DFT results

HSE06 run on tetragonal SrMgRh₂Ge₂ (space group P4mm, no. 99), arsenic on the germanium site (As_Ge) (site 1 of 2), substituted fraction x = 1/8 (remark: doubtful: it includes the strain energy of another functional's geometry) finished: substitution energy E_sub = -0.23 eV
HSE06 run on A15 Cr₃Ge, silicon on the germanium site (Si_Ge), substituted fraction x = 1/8 (remark: doubtful: it includes the strain energy of another functional's geometry) finished: substitution energy E_sub = -0.98 eV